PBEsol on r2SCAN geometries run on clean Si(100)-p(2×2) (buckled dimers) + 0.8 HF/nm², recoil ejection of H from the surface, H atom 0.07 Å below the topmost atom, with 1 H-Si bond to the surface, recoil along the outward surface normal, 1.18 nm² cell, 0 K (remark: the same calculation in r2SCAN missed its lab check on differences between elements' cohesive energies) finished: unrelaxed binding energy of H (cost of removal as a neutral atom, all atoms fixed) = 3.45 eV